Computed values

GaF₃, (10-10) thin film, about 7 Å thick, with Cl for the outermost F / hybrid DFT (HSE06) / calculated lowest direct bandgap 5.840 eV
Y2Pt4NiGa3 [C222], Al substituting for Pt (site 2 of 3), 1 in 12 / hybrid DFT (HSE06) / density of electronic states g(E) within roughly 0.4 eV on either side of the Fermi level 0.413 states/eV per atom
Ga₅AlP₂Sb₄ [P1], point defect P_Sb⁰ (next to 4 Ga), 24-atom cell, from the pure elements / PET-MAD-S 1.6 (machine-learned potential) / formation enthalpy -0.28 eV
Nb₂VAu₂ [I4/mmm] / BLYP / atomic volume 17.9 Å³ per atom
HfTeHI [R3m] / rVV10 / atomic volume 23.3 Å³ per atom
In₃Ga₂AlAs₆ [Pm], point defect Sn_As (site 4 of 6), 1 in 24 / DFT (r2SCAN) / unit-cell parameter a 7.216 angstrom / lattice parameter b 4.167 angstrom / lattice parameter c 10.30 angstrom / avg. dopant–NN distance (4 neighbors) 2.669 angstrom / lattice volume change on a per-atom basis 0.959 %
YScAsTe [R3m], (11-20) surface, 10.0 Å film / DFT (LDA) / work function φ 3.76 eV
Pd5HgSe [P4/mmm] / DFT (PBEsol) / atomic volume 16.1 Å³ per atom
HgPb₂Br₄ (001) surface [C2/m], 21.7 Å film / hybrid DFT (HSE06) / electron affinity 4.38 eV
Ti2Ni2GeSi [Pmc21], (010) surface, 21.1 Å film / hybrid DFT (HSE06) / work function φ 3.86 eV
cubic KTaO₃, point defect Oᵢ⁰, 40-atom cell / evGW@r2SCAN / calculated widest gap in the density of states around EF 2.951 eV / calculated highest occupied to lowest unoccupied eigenvalue gap 2.951 eV; vs experimental value: undoped KTaO3 (perovskite, Pm-3m): band gap 3.6 eV
CaLaPTe (11-20) surface [R3m], 15.1 Å film / DFT (PBEsol) / surface energy per unit area 0.95 J m-2
chalcopyrite ZnSnN₂ (110) surface, 8.4 Å film / hybrid DFT (HSE06) / calculated energy band gap 1.41 eV
InAlSe₃, point defect As_Se (next to 3 Al) in a sheet, 8.33% As / v2-sregTM (remark: doubtful) / work function φ 6.42 eV
RuAgSn₄ [Fmmm], point defect Ag_Sn⁰ (site 1 of 2), 24-atom cell / revTPSS / density of electronic states g(E) within roughly 0.4 eV on either side of the Fermi level 0.450 states/eV per atom
LiBaGaP₂ (100) surface [C2/m], 5.4 Å film / hybrid DFT (HSE06) / average nearest-neighbor distance 2.499 angstrom / slab thickness between the outermost nuclei 3.427 angstrom / minimum atomic pair distance r_min 2.242 angstrom